Calculated properties

r²SCAN run on rhombohedral Lu₃Pd₄ intermetallic (space group R-3, no. 148), Au_Pd (site 2 of 3), substituted fraction x = 1/16 finished: density of states within about 0.4 eV of the Fermi level = 0.463 states/eV per atom